Calculated properties

The (100) surface of CdHgSSe (space group Pmn21) (4.2 Å film) was studied in HSE06 hybrid DFT, where its surface energy equals 0.17 J/m². Si2Ta2Ti (100) (space group P4/mbm) (9.9 Å thick film) was studied in DFT (PBEsol), where its surface energy equals 3.08 J/m². Within DFT (PBEsol), Ni4PdPt3 (110) (space group P4mm) (7.6 Å thick film) is found to have a surface energy of 2.34 J/m². Within HSE06 hybrid DFT, Au2BaBiIn (100) (space group I-4m2) (7.0 Å thick film) (remark: doubtful: it includes the strain energy of another functional's geometry) is found to have a surface energy of 0.56 J/m². In2La2Pd (010) (space group C2/m) (6.0 Å thick film) was studied in HSE06 hybrid DFT (remark: doubtful: it includes the strain energy of another functional's geometry), where its surface energy equals 0.91 J/m². Au4Bi2Ge (110) (space group P21/m) (9.0 Å thick film) was studied in DFT (PBEsol), where its surface energy equals 0.43 J/m². Within MS0, Au5Pd4 (110) (space group I4/mmm) (12.0 Å thick film) (remark: doubtful: it includes the strain energy of another functional's geometry) is found to have a surface energy of 1.38 J/m². L12 AgPt3 (311) (space group Pm-3m) (5.9 Å thick film) was studied in SOGGA (remark: doubtful: it includes the strain energy of another functional's geometry), where its surface energy equals 2.15 J/m². Sc3Te4 (110) (space group C2/m) (11.6 Å thick film) was studied in DFT (PBEsol), where its surface energy equals 0.66 J/m². Ag3InMg2 (10-10) (space group P-3m1) (12.2 Å thick film) was studied in vdW-DF-cx (remark: doubtful: it includes the strain energy of another functional's geometry), where its surface energy equals 1.22 J/m². Within r2SCAN meta-GGA, Fe2La2O3S2 (100) (space group I4/mmm) (7.9 Å thick film) (remark: doubtful) is found to have a surface energy of 1.01 J/m². Within HISS, AgAlZr (100) (space group Cmcm) (9.3 Å thick film) (remark: doubtful: it includes the strain energy of another functional's geometry) is found to have a surface energy of 1.67 J/m². Within DFT-LDA, RhSi2Ti2 (100) (space group P4/mbm) (12.2 Å thick film) (remark: doubtful: it includes the strain energy of another functional's geometry) is found to have a surface energy of 2.61 J/m². AlBiO3 (001) (space group Pcca) (19.6 Å thick film) was studied in HSE06 hybrid DFT, where its surface energy equals 1.64 J/m². Within r²SCAN+rVV10, Cl4Cs2O2Os (100) (space group I4/mmm) (14.4 Å thick film) is found to have a surface energy of 0.19 J/m². The (100) surface of Zr3InC (space group C2/m) (9.7 Å film) was studied in HSE06 hybrid DFT (remark: doubtful: it includes the strain energy of another functional's geometry), where its surface energy equals 1.80 J/m². Within DFT (PBEsol), C6Ta5W (110) (space group C2/m) (8.9 Å thick film) is found to have a surface energy of 2.65 J/m². CdHgS3Zn (100) (space group P21) (18.1 Å thick film) was studied in Stillinger-Weber (force field), where its surface energy equals 0.82 J/m². Ca2HN (11-20) (space group R-3m) (14.1 Å thick film) was studied in HISS (remark: doubtful: it includes the strain energy of another functional's geometry), where its surface energy equals 1.30 J/m². The (100) surface of Cu2O (space group Cmcm) (11.0 Å film) was studied in MACE-MPA-0 (machine-learned potential), where its surface energy equals 0.32 J/m². Within SOGGA, the (110) surface of Ta5W4Cu (space group P4/mmm) (9.1 Å film) (remark: doubtful: it includes the strain energy of another functional's geometry) is found to have a surface energy of 3.12 J/m². The (111) surface of Pd2P (space group Fm-3m) (9.8 Å film) was studied in DFT (PBEsol), where its surface energy equals 0.89 J/m². Within r2SCAN meta-GGA, CaS2Sn (100) (space group P4/nmm) (8.1 Å thick film) is found to have a surface energy of 0.35 J/m². The (010) surface of AgCuNiSn (space group Ama2) (4.5 Å film) was studied in vdW-DF-cx (remark: doubtful: it includes the strain energy of another functional's geometry), where its surface energy equals 1.12 J/m².